Computed values

Formula & Case & Method & Remark & Thermochemical threshold energy at 0 K [eV] \\
\hline
the gas-phase dissociative electron attachment e⁻ + GeMe2F → GeMeF + CH3⁻ & - & r2SCAN-D4//ωB97X-D3(BJ) & not checked against measurements & 1.77 \\
reaction N2H(g) + e⁻ → N2(g) + H⁻(g) & parent molecule: diazenyl radical & r2SCAN-D4//ωB97X-D3(BJ) & not checked against measurements; the neutral has a lower form & -0.72 \\
the gas-phase dissociative electron attachment e⁻ + NClBr2 → NClBr + Br⁻ & - & B2GP-PLYP-D3(BJ)//ωB97X-D3(BJ) & not checked against measurements & -2.15 \\
ion-pair production in the gas phase (e + SnCl2I → SnClI⁺ + Cl⁻ + e) & - & r2SCAN-D4//ωB97X-D3(BJ) & not checked against measurements & 7.71 \\
reaction RhF(CO)3(g) + e⁻ → RhF(CO)2(g) + CO⁺(g) + 2e⁻ & - & PBE0-D3(BJ)//ωB97X-D3(BJ) & not checked against measurements & 15.27 \\
gas-phase dissociative ionization e⁻ + AlMe2(dmp) → AlMe2⁺ + dmp + 2 e⁻ & dmp: 3-dimethylaminopropyl & B2GP-PLYP-D3(BJ)//ωB97X-D3(BJ) & not checked against measurements & 10.46 \\
gas-phase dissociative ionization e⁻ + InH2(tBu) → InH(tBu) + H⁺ + 2 e⁻ & - & ωB97M-V//ωB97X-D3(BJ) & not checked against measurements & 16.43 \\
gas-phase dissociative electron attachment e⁻ + MoPhCl5 → MoCl5 + Ph⁻ & - & r2SCAN-D4//ωB97X-D3(BJ) & not checked against measurements & -0.04 \\